Computed values

Calculations on crystalline GaAlAs2 (P-4m2) with 6.8×10²⁰ cm⁻³ of S impurities at 3.12% As-site occupancy (neutral dopants arranged periodically in an ordered alloy, fixed undoped r2SCAN cell, without spin-orbit interaction) with DFT (r2SCAN) (remark: not checked against measurements) yield a Γ-valley energy relative to the conduction band minimum in the undoped host of 0.074 eV, a Gamma-valley energy shift with respect to the CB edge due to doping of -0.027 eV, an energy of the conduction-band valley on the Γ→M line at 0.94 of its length relative to the CB minimum, undoped host of 0.304 eV and a Δ energy of the conduction valley 0.94 of the way from Γ to M above the CBM, doped vs. undoped of 0.031 eV. With HSE06 on r²SCAN geometries, we obtain for Ge (Fd-3m) with Se on 3.12% of the Ge sites (1.4×10²¹ cm⁻³) (periodic array of neutral dopants, at the undoped r2SCAN lattice, no spin-orbit coupling, conduction band edge taken at L) (remark: not checked against measurements; its carriers are neither clearly free nor bound) a Γ-valley energy relative to the conduction band minimum in the undoped host of -0.047 eV and a position of the conduction band's Δ minimum (k = 0.81 ΓX) with respect to E_c before doping of 0.323 eV. Calculations on crystalline GaAlAs2 (P-4m2) with 6.8×10²⁰ cm⁻³ of Be impurities at 6.25% Al-site occupancy (neutral dopants arranged periodically in an ordered alloy, fixed undoped r2SCAN cell, without spin-orbit interaction) with HSE06 on r²SCAN geometries (remark: not checked against measurements) yield a Γ-valley energy relative to the conduction band minimum in the undoped host of 0.051 eV, a Gamma-valley energy shift with respect to the CB edge due to doping of 0.006 eV, an energy of the conduction-band valley on the Γ→M line at 0.94 of its length relative to the CB minimum, undoped host of 0.254 eV and a Δ energy of the conduction valley 0.94 of the way from Γ to M above the CBM, doped vs. undoped of 0.014 eV. With DFT (r2SCAN), we obtain for crystalline GaAlAs2 (P-4m2) with 3.4×10²⁰ cm⁻³ of Si impurities at 1.56% As-site occupancy (neutral dopants arranged periodically in an ordered alloy, fixed undoped r2SCAN cell, without spin-orbit interaction) (remark: not checked against measurements) a Γ-valley energy relative to the conduction band minimum in the undoped host of 0.074 eV, a Gamma-valley energy shift with respect to the CB edge due to doping of 0.007 eV, an energy of the conduction-band valley on the Γ→M line at 0.94 of its length relative to the CB minimum, undoped host of 0.304 eV and a Δ energy of the conduction valley 0.94 of the way from Γ to M above the CBM, doped vs. undoped of -0.008 eV. Calculations on crystalline GaAlAs2 (P-4m2) with 6.8×10²⁰ cm⁻³ of C impurities at 6.25% Al-site occupancy (neutral dopants arranged periodically in an ordered alloy, fixed undoped r2SCAN cell, without spin-orbit interaction) with LAK on r²SCAN geometries (remark: not checked against measurements) yield a Γ-valley energy relative to the conduction band minimum in the undoped host of 0.143 eV, a Gamma-valley energy shift with respect to the CB edge due to doping of 0.150 eV, an energy of the conduction-band valley on the Γ→M line at 0.94 of its length relative to the CB minimum, undoped host of 0.248 eV and a Δ energy of the conduction valley 0.94 of the way from Γ to M above the CBM, doped vs. undoped of 0.050 eV.